Simulation summary

* Zn7Sn(SH)8Cl8 (P1), (12-1) surface: r2SCAN (remark: perhaps lowered by a distortion) surface energy 0.23 J/m²
* Ge4SeS3 (P-1): r2SCAN+rVV10 density 4.44 g/cm³, energy above competing phases 27 meV/atom, cohesive energy 3.78 eV/atom